| formula | symmetry | case | theory | surface energy γ [J m-2] |
|---|---|---|---|---|
| Ag₃In₈Ga | C2 | (021) face | DFT-r2SCAN | 0.59 |